Simulation summary

## bare (100)-oriented silicon surface with asymmetric dimers in a primitive (2×2) pattern, W atom (bonded to 6 C) of intact adsorbed W(CO)6, θ = 0.85 nm⁻²
PBEsol ΔSCF on r²SCAN+rVV10 geometries results
remark: its lab check passed, but had no case like this; its calibration, in a metal, may not carry over; at best metastable, as a reacted form is lower; less sure for a transition metal in a compound
W 4f7/2 core-level binding energy (CLBE, from the surface's pre-adsorption vacuum level, aligned to one measured peak): 36.61 eV

## cubic Sc2O3 [Ia-3], F on O's site next to a vacancy of O, in its lowest form at each charge
DD-r²SCAN results
remark: the supercell may bias an open shell's anisotropy; not checked against measurements
min. slope of formation energy vs. (001) biaxial tensile strain across orientational variants of the defect, charge 0: -59 meV/%
biaxial strain coefficient of the defect formation energy ((001) plane, tensile positive), highest value over all orientations, charge state 0: 3 meV/%
minimum ∂E_form/∂ε over orientations, uniaxial tension along [110] with lateral relaxation, charge state 0: -31 meV/%
strain derivative of the defect formation energy for uniaxial stress along [110] (tensile strain positive), charge state 0, maximum over defect orientations: 17 meV/%

## gas-phase reaction cyclo[CH(SiCl3)CHCHCHCH] → cyclo[C(SiCl3)CHCHCHCH] + H
ωB97M(2)//PBE0-D3(BJ) results
remark: not checked against measurements
molar enthalpy of reaction at 298 K: 350.0 kJ mol⁻¹

## amorphous Si40O40N18C10H14 cell representing SiOCN with 11 at.% H, one HF molecule
r²SCAN on r²SCAN+rVV10 geometries results
remark: not checked against measurements; the glass is a bond-switching model; for the intact gas, which may also react with the glass
solution energy at the most stable site (relative to the free gas, negative if bound, median of 5 cells): -0.62 eV

## gaseous Ir(OAc)3⁺, cation of: tris(acetato)iridium
ωB97M-V//ωB97X-D3(BJ) results
ground-state multiplicity: 2

## Cu(111) with subsurface interstitial B, 2.0 B/nm², most stable site at depth ≤ 2.15 Å
rev-vdW-DF2 results
remark: this method missed its lab check on pure metals
B absorption energy E_abs referenced to gas-phase BH3 − 3/2 H2 (negative values are exothermic): 0.31 eV
relative energy (on-surface boron taken as zero): -0.66 eV

## a-InGaZnO (In:Ga:Zn = 1:3:6), Ga atom (bonded to 4 O; 2.34 Å from the defect) at interstitial H (charge -1; as H on metal; nearest metals Zn at 1.6 Å, Zn at 1.7 Å, Ga at 2.3 Å, Zn at 2.9 Å and Zn at 3.0 Å)
r²SCAN results
remark: not checked against measurements; a learned potential made the glass; usually not the lowest form at this charge; without the cell's charged background, about 0.2 eV higher per unit of positive charge; with the core hole its sign may differ
Ga 1s XPS binding energy shift (initial-state approximation) referenced to the mean of all Ga sites in the defect-free film: -0.10 eV
defect-induced initial-state shift in the Ga 1s binding energy of the same atom: 0.27 eV

## monoclinic (P21/c) HfO2 with Fe on 18.8% of the cation sites and compensating vacancies on 4.69% of the O sites, stress-free, one quasi-random Hf26Fe6O61 cell
r²SCAN+rVV10 results
remark: not checked against measurements; an electronic state is unsure
mean high-frequency relative permittivity: 4.82

## CH3CH2CHC* dissociation to CH3CHCHC* + H* on the Al3Sc(111) surface exposing both Al and Sc
RPBE//rev-vdW-DF2 results
reaction barrier measured from the adsorbed reactant: 0.86 eV

## amorphous SiO2 with 4.1 OH/nm², Mo(CO)6 adsorbed on a full inhibitor layer of 1,2,4-triazole (bound by triazole + OH* → C2H2N3* + H2O; 3.4 per nm²), 1.45 nm² periodic slab, gas held at 10 Pa
transition-state theory on HSE06-D3(BJ)//r²SCAN+rVV10 results
remark: not checked against measurements; one patch of a glass that a learned potential made; the slab has a lower form; with estimated vibrations
log10 θeq of the intact molecule at 250 °C, neglecting reactions: -7.3

## N_O in amorphous In-Zn oxide (In:Zn = 2:1), on a fourfold-coordinated O site with In neighbors at 2.05, 2.10, 2.20 and 2.34 Å in the defect-free host
r²SCAN results
remark: a learned potential made the glass; not checked against measurements, and a related check on crystals missed; a single hole may be bound too weakly; one site in one model
(0/+1) donor level below the conduction band: -0.48 eV
(0/+1) donor level above the valence band: 1.31 eV

## first transition state in the aqueous cleavage of the Si-Cl bond of Si(OSiH3)2(OH)-Cl (a cluster model of SiO2 with leftover Cl) by acid hydrolysis with H3O⁺, 3 further explicit waters, etchant at 1 mol/L, associative path; at this point: Si-O forms
ωB97M-V/SMD//B3LYP-D4 results
bond order (Wiberg) of the Si–Cl linkage to the departing fragment: 0.72
charge of the central Si in Knizia's intrinsic atomic orbital scheme: 1.77 e
IAO atomic charge on the departing Cl atom: -0.44 e
Si-O Wiberg bond order (forming bond): 0.21

## single Cu adatom on β-Si3N4(0001) with 6.0 Si-H and 6.0 NH per nm², unreacted adsorbed state
r²SCAN+rVV10 results
remark: this method missed its lab check
E_bind vs. free atom (> 0 if bound): 0.89 eV

## the gas-phase dissociative ionization e⁻ + AlMe3(C2H4) → AlMe3 + C2H4⁺ + 2 e⁻
B2GP-PLYP-D3(BJ)//ωB97X-D3(BJ) results
remark: not checked against measurements
0 K thermochemical threshold energy: 10.56 eV

## GaN(10-10), with one F on each top Ga and one H on each top N, etch step *NH + HBr(g) → Br (on 1 Ga) + *NH-H (HBr splitting its H-Br bond), 0.99 nm² cell
transition-state theory on rev-vdW-DF2//r²SCAN+rVV10 results
remark: not checked against measurements
base-10 logarithm of the reaction rate in s⁻¹ per unoccupied site, starting from the gaseous reactant at 1 Torr and 25 °C: -21.8
base-10 logarithm of the reaction rate in s⁻¹ per unoccupied site, starting from the gaseous reactant at 1 Torr and 250 °C: -11.4
base-10 logarithm of the reaction rate in s⁻¹ per unoccupied site, starting from the gaseous reactant at 1 Torr and 600 °C: -5.8
log₁₀[k(25 °C)/s⁻¹] for reaction from the adsorbed complex: -19.0
log₁₀[k(250 °C)/s⁻¹] for reaction from the adsorbed complex: -5.8
log₁₀[k(600 °C)/s⁻¹] for reaction from the adsorbed complex: 1.1

## an isolated pair of neutral Ag and Sb atoms, lowest electronic state found, classical scattering by the repulsive part of the potential, by centre-of-mass energy
scalar-relativistic MP2 results
remark: not checked against measurements
diffusion cross section at 100 eV: 5.37 Å²
diffusion cross section at 300 eV: 3.54 Å²
diffusion cross section at 1000 eV: 1.99 Å²